DFT results

formula  space group  system  experimental value  theory  remark  surface energy per unit area [J/m²]
rock-salt scandium monocarbide  -  (001) facet, 13.9 Å film  -  PET-OMAD-S (machine-learned potential)  -  1.38
monoclinic Ga6PAs5  Cm  (010) facet, 12.1 Å film  -  DFT-PBE  -  0.57
chalcopyrite copper indium ditelluride  -  (110) facet, 8.7 Å film  -  DFT (LDA)  doubtful: it includes the strain energy of another functional's geometry  0.45
LaAlGe  I41md  (110) surface, 6.0 Å film  -  DFT-PBE  doubtful: it includes the strain energy of another functional's geometry  0.94
hexagonal CoAl (cobalt monoaluminide)  P-6m2  (11-20) facet, 6.8 Å film  -  MACE-MPA-0 (machine-learned potential)  -  1.94
ThReB4  Cmmm  (010) surface, 9.5 Å film  -  r2SCAN+SOC  doubtful: it includes the strain energy of another functional's geometry  2.38
B1 silver monochloride  -  (110) facet, 3.8 Å film  -  PW91  doubtful: it includes the strain energy of another functional's geometry  0.21
rhombohedral NbTaCN  R3m  (11-20) facet, 9.5 Å film  -  PET-OMat-S (machine-learned potential)  -  2.46
Sr2PdO3  Immm  (001) surface, 19.1 Å film  -  DFT-PBE  doubtful: it includes the strain energy of another functional's geometry  0.59
tetragonal Rb2SiBrI5  I4mm  (100) facet, 11.8 Å film  -  CHGNet 0.3.0 (machine-learned potential)  -  0.03
NiCu3  R-3m  (11-20) surface, 4.9 Å film  -  EAM (force field)  -  2.44
monoclinic AlGa2As2Sb  Cm  (010) facet, 4.2 Å film  -  PET-OMat-S (machine-learned potential)  -  0.44
monoclinic ordered Sc0.4In0.2Al0.4N  C2/m  (100) facet, 17.6 Å film  -  DFT (LDA)  doubtful: it includes the strain energy of another functional's geometry  3.07
orthorhombic Sn2Nb  Fddd  (010) facet, 5.0 Å film  -  DFT-PBE  -  0.99
orthorhombic Cr2MoGe6  C222  (001) facet, 6.7 Å film  -  DFT-PBEsol  doubtful: it includes the strain energy of another functional's geometry  1.54
SrLaBi  I4/mmm  (100) surface, 4.9 Å film  -  PET-MAD-S 1.6 (machine-learned potential)  -  0.67
epsilon-InAu3  -  (100) facet, 7.2 Å film  -  DFT-PBE  -  0.61
orthorhombic Ni3Fe2Mn  Pmmm  (110) facet, 8.1 Å film  -  DFT (r2SCAN)  doubtful: it includes the strain energy of another functional's geometry  1.97
FeB-type zirconium monosilicide  -  (100) facet, 3.5 Å film  -  DFT-PBEsol  -  2.55
Cu3Al  Pmmn  (001) surface, 4.6 Å film  -  EAM (force field)  -  1.41
rutile SnO2  P42/mnm  (001) surface, 8.0 Å film  -  DFT-PBEsol  -  2.09
rhombohedral NiPd  R-3m  (10-11) facet, 9.3 Å film  -  DFT-PBE  -  1.50
orthorhombic GeTiO4  Cmmm  (100) facet, 6.5 Å film  -  DFT (LDA)  doubtful: it includes the strain energy of another functional's geometry  0.69
hexagonal Ga3PAs2  P63mc  (10-10) facet, 3.4 Å film  -  PET-MAD-S 1.6+D3(BJ) (machine-learned potential)  -  0.64
orthorhombic ordered Zr0.5Ti0.5N  Pmmn  (100) facet, 4.6 Å film  -  PET-OMat-S (machine-learned potential)  -  2.12
low cristobalite (silicon(IV) oxide)  -  (001) facet, 10.7 Å film  SiO2 (amorphous): mean surface energy = 0.259 J/m² (296 K, heat of solution)  DFT-PBE  -  1.89
cubic CuNiSi  F-43m  (110) facet, 9.5 Å film  -  DFT-PBEsol  -  1.62
tetragonal CoFeCeP2  I-4m2  (100) facet, 7.5 Å film  -  DFT-PBE  doubtful  1.60
orthorhombic PbBa  Cmcm  (100) facet, 10.6 Å film  -  PET-OMat-S (machine-learned potential)  -  0.46
tetragonal ordered InP0.5As0.5  I-42d  (110) facet, 8.6 Å film  -  PBE+D3(BJ)  doubtful: it includes the strain energy of another functional's geometry  0.71
alpha-copper indium selenide  -  (110) facet, 8.3 Å film  -  PET-OMat-S (machine-learned potential)  -  0.32
trigonal ordered Al0.5In0.5CuO2  P-3m1  (11-20) facet, 6.2 Å film  -  PET-MAD-S 1.6 (machine-learned potential)  -  0.89